DFT results

At the HSE06-D3(BJ)//r2SCAN+rVV10 level, the etch step (*Si)GeF3 + HF(g) → *SiH + GeF4(g) (HF breaking the last Ge-Si back bond; once the site has reacted with 2 HF) on 2×1-reconstructed Si0.5Ge0.5(100) surface, one H per dimer atom (initial bond lengths at one Ge site: Ge–F 1.72, 1.74, 1.74 Å, Ge–Si 2.39 Å, cell area 1.22 nm²) (remark: r2SCAN+rVV10 missed its lab check on barriers; a lower path may exist; one random arrangement of the alloy) shows an activation energy from the adsorbed state of 2.21 eV, a transition-state energy relative to the separated reactants of 1.87 eV and a backward barrier from the adsorbed product state of 1.83 eV.
At the HSE06-D3(BJ)//r2SCAN+rVV10 with a ωB97M-V cluster correction level, the reaction SiF4(g) → SiF3* + F* (dissociative adsorption) at the two atoms of one dimer (bare Si and bare Si) on (001)-oriented Si with an otherwise H-saturated 2×1 surface reconstruction (computational cell spanning 2.36 nm^2) (remark: r2SCAN+rVV10 missed its lab check on barriers) shows an activation energy from the adsorbed state of 0.26 eV, a transition-state energy relative to the separated reactants of -0.03 eV, a reverse activation energy of 2.00 eV and an effective activation barrier E_eff (maximum height of any state above any preceding state) of 0.26 eV.
According to HSE06-D3(BJ)//r2SCAN+rVV10, the etch step (*O)2SiF2 + HF(g) + NH3(g) → (*O)SiF3 + *OH + NH3(g) (HF breaking the Si-O back bond, with NH3 as the proton's relay; once the site has reacted with 1 HF) on amorphous SiO2 with 4.1 OH per nm² (at a site where one Si atom starts bonded to F at 1.57, F at 1.58, O at 1.59, O at 1.61 Å, 1.45 nm² cell) (remark: r2SCAN+rVV10 missed its lab check on barriers; a higher saddle may lie on the way; one patch of a glass that a learned potential made; one site of one small amorphous model; the surface is metastable, as it has a lower form) has an activation energy from the adsorbed state of 0.66 eV, a transition-state energy relative to the separated reactants of -1.08 eV, an E_TS − E_intermediate for the reverse step of 0.52 eV and an overall energy barrier, desorption included (largest energy rise from any state to any later state) of 1.19 eV.
At the HSE06-D3(BJ)//r2SCAN+rVV10 with a ωB97M-V cluster correction level, the reaction H* + H* → H2(g) (recombinative desorption) with one atom from each of two neighbouring top atoms that aren't dimerised (GeH-H and SnH-H) on H-passivated Ge(001)-(2×1) (2.56 nm² simulation cell) (remark: r2SCAN+rVV10 missed its lab check on barriers; a lower path may exist) shows an E_act of 1.77 eV and a backward barrier from the adsorbed products of 2.00 eV.
At the HSE06-D3(BJ)//r2SCAN+rVV10 level, the reaction benzaldehyde → benzaldehyde* (bound by its C and its O) on amorphous Al2O3 with 7.2 OH per nm² (1.11 nm² cell) (remark: r2SCAN+rVV10 missed its lab check on barriers; one patch of a glass that a learned potential made; the slab has a lower form) shows an activation barrier from the adsorbed state of 0.93 eV and a transition-state energy relative to the separated reactants of -0.28 eV.
At the optB88-vdW//r2SCAN+rVV10 level, the reaction Ru(tmm)(CO)3 → Ru(tmm)(CO)2* + CO (Ru(tmm)(CO)3 = tricarbonyl(trimethylenemethane)ruthenium) on hydroxylated monoclinic ZrO2 (-111) surface with a bridging OH density of 4.5 nm⁻² (1.33 nm² periodic slab model) (remark: r2SCAN+rVV10 missed its lab check on barriers) shows an activation barrier from the adsorbed state of 1.44 eV and a transition-state energy relative to the separated reactants of 0.63 eV.
At the r2SCAN+rVV10 level, the reaction SiH4(g) → SiH3* + H* (dissociative adsorption; SiH3 goes to the Ga adatom and H to the N rest atom) at an adatom and the nearest rest atom (bare Ga and bare N) on clean GaN(000-1) 2x2, Ga adatom model (1.05 nm² simulation cell) (remark: this method missed its lab check on barriers; a lower path may exist) shows an activation energy from the adsorbed state of 0.19 eV, a transition-state energy relative to the separated reactants of -0.25 eV, a reverse activation energy of 2.77 eV and a ΔE‡_overall, largest rise from any state to a subsequent one of 0.19 eV.
According to optB88-vdW//r2SCAN+rVV10, the reaction [C2H5S]* + MoCl5 → Cl* + [C2H5S]MoCl4 at a full inhibitor layer of ethanethiol (bound by EtSH → C2H5S* + ½ H2; 6.1 per nm²) on clean (110) facet of W (1.48 nm² periodic slab model) (remark: not checked against measurements; the adsorbed precursor is ionized, so this holds only at about one per cell) has an activation barrier from the adsorbed state of 2.31 eV.